Na2LiRhH6 (P-3m1), Cd substituting for Na, 1 in 6 by r2SCAN meta-GGA → a-axis lattice constant 5.089 Å, unit cell dimension c 4.982 Å, ΔV_atom/V_atom -3.065 %
TaIr (P4/mmm), Nb substituting for Ta, 25% Nb by r2SCAN meta-GGA → a-axis lattice constant 2.870 Å, unit cell dimension c 3.845 Å, mean dopant–neighbour distance over the 12 closest atoms 2.820 Å, ΔV_atom/V_atom 0.024 %